| Formula | Case | Functional | Remark | Vertical distance from cation layer 1 to cation layer 2, counted from the surface and averaged over the upper and lower faces [Å] | Vertical distance from cation layer 2 to cation layer 3, counted from the surface and averaged over the upper and lower faces [Å] | Vertical distance from cation layer 3 to cation layer 4, counted from the surface and averaged over the upper and lower faces [Å] |
|---|---|---|---|---|---|---|
| free-standing (010) slab of monoclinic (P21/c) HfO2 with 7 cation layers | before adsorption | r2SCAN+rVV10 | not checked against measurements | 2.380 | 2.631 | 2.583 |